First-principles data

Ba₅SnS₆ in C2/m / PET-MAD-S 1.6 (machine-learned potential) / average volume per atom: 31.6 A^3/atom